r2SCAN+U predicts that molybdenum ferrite (I4₁/a, #88) has a D_calc of 5.55 g/cm3.
r2SCAN predicts that tetragonal CsAgCl₂ has a rigidity modulus of 4 GPa and an elastic modulus of 12 GPa.
LAK predicts that NaSrP (P6₃/mmc, #194) has a volume per atom of 25.2 Å^3/atom.
r2SCAN predicts that La₃Sb₂Te (Immm, #71) has a volume per atom of 34.9 Å^3/atom.
r2SCAN gives BaBeGeO4 (Cm) a magnetic moment of 0.00 μB/atom.
r2SCAN predicts that Mn₂RuPd₆Pt₃ (P3̄m1, #164) has a volume per atom of 14.9 Å^3/atom.
r2SCAN predicts that Li₂Cu₃Zn (R3̄m, #166) has a formation energy of -0.11 eV per atom.
r2SCAN gives CaZn₂Sn₂ (I4/mmm, #139) a volume per atom of 23.3 Å^3/atom.
r2SCAN gives Pr₂MoC₂ (P4₂/mnm, #136) a bulk modulus of 125 GPa.
r2SCAN gives Li2Si3O7 (C2) a magnetic moment of 0.00 μB/atom.
r2SCAN+U gives CeLuPaO6 (P-3m1) a magnetic moment of 0.00 μB/atom.
r2SCAN+rVV10 predicts that AgBiCdO4 (P2/m) (no spin) has a bulk modulus of 77 GPa.
r2SCAN predicts that CaBi3 (Pmma) has a formation energy of -0.37 eV per atom.
r2SCAN+rVV10 predicts that Ba3InS4Cl (I4/mcm) has a magnetic moment of 0.00 μB/atom.
r2SCAN gives Ba₃Mg₂Cd₄Zn₆ (I4/mmm, #139) a formation energy of -0.21 eV per atom.
r2SCAN predicts that NaSrRuTcO₆ (P2₁, #4) has a volume per atom of 11.6 Å^3/atom.